## aqueous conversion of [Ge(H2PO4)2(OH)2(H2O)] (trigonal bipyramidal, singlet, ligand bound by 2 phosphoryl O, protonated at phosphoryl O ×4) to [Ge(H2PO4)2(OH)2] (tetrahedral, singlet, ligand bound by 2 phosphoryl O, protonated at phosphoryl O ×4), balanced by liquid water; ligand, in any protonation state: phosphate
LC-ωPBE-D3(BJ)/SMD//B3LYP-D4 with no outer waters results
remark: not checked against measurements
ΔG°(25 °C): -11.7 kJ/mol